Simulation summary

compound  space group  system  functional  remark  result
D023 MgAg3  I4/mmm  (100) surface, 10.2 Å film  r2SCAN+rVV10  doubtful: it includes the strain energy of another functional's geometry  surface energy 1.26 J/m²
Nb6WPd  I4/mmm  Zr substituting for Nb (next to 12 Nb, 1 Pd and 1 W), 1 in 24  r2SCAN+SOC  doubtful: it includes the strain energy of another functional's geometry  substitution energy 0.37 eV
Po3Se  Im-3m, #229  -  DFT-r2SCAN  doubtful: the k-mesh, or the interpolation on it, may be too coarse  shear modulus (Hill average) 8.33 GPa; Young's modulus (Hill average) 23.75 GPa
SnGe6Se5Te2  Imm2  -  DFT-HSE06  -  calculated band gap 0.37 eV